According to r²SCAN+U, a neutral O vacancy in O3-NaCrO2 (R-3m) (O-rich) has an energy of formation of 5.8 eV.